* monoclinic Mg2CdZnSe4 (Pm, no. 6), uniaxial strain ε = +1% along [100]: PET-MAD-S 1.6 (machine-learned potential) (remark: without LO-TO splitting) highest optical phonon frequency at Γ 295 1/cm
* orthorhombic GeO (germanous oxide) (Cmc21, no. 36), P = 1 GPa: LDA hole effective mass mh* harmonically averaged over directions 1.023 m0